First-principles data

- AlN(0001) slab with a mixed top termination of 75% Al–NH<sub>2</sub> and 25% Al–NH<sub>3</sub>, surface N atom (bonded to 2 H and Al, and to Zr of the adsorbate; accepting an H bond from N, donating an H bond to Cl, donating an H bond to N; level with the adsorbate-free surface's top heavy atom; one of 3 alike) beside intact adsorbed ZrCl4, coverage 1.00 × 10¹⁴ cm⁻²: r2SCAN on r2SCAN+rVV10 geometries (remark: the slab has an unscreened polarization field) Bader charge of N (ground state) -1.59 e, Bader charge of N (with the core hole, counting its charge) -1.42 e, range of the initial-state N 1s shifts over the like atoms (highest less lowest) 0.21 eV
- α-cristobalite SiO2(101) with 4.9 single silanols per nm², N atom (in a molecule with no bond to the surface; bonded to 2 H and C; accepting an H bond from O, donating an H bond to O) of intact adsorbed BuNH2, coverage 0.61 per nm²: r2SCAN on r2SCAN+rVV10 geometries Bader charge of N (ground state) -1.20 e, Bader charge of N (with the core hole, counting its charge) -1.23 e, adsorbate's gain of Bader electrons with the core hole (which overstates the charge transfer) 0.14
- TiN(001)–amorphous ZrO<sub>2</sub>–TiN(001) junction, N atom (bonded to 5 Ti at 2.06 to 2.14 Å; in the electrode's outer plane) in a stack: DFT (r2SCAN) (remark: one small model of the interface; the stack has a lower, rebuilt form) Bader charge of N (ground state) -1.70 e
- β-Si<sub>3</sub>N<sub>4</sub> (0001) with surface densities of 6.0 nm⁻² for NH<sub>2</sub> and 6.0 nm⁻² for NH, surface N atom (bonded to Si, and to W of the adsorbate; accepting an H bond from N; 0.1 Å below the adsorbate-free surface's top heavy atom) beside the adsorbed product of the step N-H* + WF6 → N-WF5* + HF, coverage 0.67 × 10¹⁴ cm⁻²: r2SCAN on r2SCAN+rVV10 geometries (remark: the product may have lower forms) Bader charge of N (ground state) -1.58 e, Bader charge of N (with the core hole, counting its charge) -1.30 e
- clean TiN(100) slab, surface N atom (bonded to 5 Ti, and to Ru of the adsorbate; 0.2 Å below the adsorbate-free surface's top heavy atom) beside the adsorbed product of the step RuCp2 → Ru(C5H5)* + C5H5*, coverage 0.86 × 10¹⁴ cm⁻²: r2SCAN on r2SCAN+rVV10 geometries (remark: the product may have lower forms) Bader charge of N (ground state) -1.62 e, Bader charge of N (with the core hole, counting its charge) -1.39 e
- wurtzite GaN, Al substituting for Ga paired with a Ga vacancy defect, defect charge of -3: DFT (r2SCAN) Bader charge of N (one atom 1.2 Å from the defect's centre) -1.82 e, Bader charge of N (mean over 2 atoms 2.5 Å from the defect's centre) -1.81 e, Bader charge of N (mean over 2 atoms 2.7 Å from the defect's centre) -1.58 e, Bader charge of Ga (mean over 4 atoms 2.7 Å from the defect's centre) 1.61 e, Bader charge of N (one atom 3.4 Å from the defect's centre) -1.79 e, Bader charge of Ga (mean over 2 atoms 3.5 Å from the defect's centre) 1.61 e
- HfO<sub>2</sub>(001) (monoclinic, hydroxylated, bridging OH at 7.6 nm⁻²), N atom (in C6H18HfN3; bonded to 2 C and Hf; one of 2 alike) of the adsorbed product of the step O-H* + Hf(NMe2)4 → O-Hf(NMe2)3* + HNMe2, coverage 0.95 × 10¹⁴ cm⁻²: r2SCAN on r2SCAN+rVV10 geometries (remark: the product may have lower forms) Bader charge of N (ground state) -1.29 e, Bader charge of N (with the core hole, counting its charge) -1.20 e, adsorbate's gain of Bader electrons with the core hole (which overstates the charge transfer) 0.17, range of the initial-state N 1s shifts over the like atoms (highest less lowest) 0.06 eV
- uncovered (110) face of molybdenum, N atom (in CH3N; bonded to C, and to 3 Mo of the surface) of the adsorbed product of the step NMe2* → NMe* + CH3* (earlier: NMe2 is adsorbed alone), coverage 0.89 × 10¹⁴ cm⁻²: r2SCAN on r2SCAN+rVV10 geometries (remark: the product may have lower forms) Bader charge of N (ground state) -1.33 e, Bader charge of N (with the core hole, counting its charge) -1.25 e, adsorbate's gain of Bader electrons with the core hole (which overstates the charge transfer) 0.76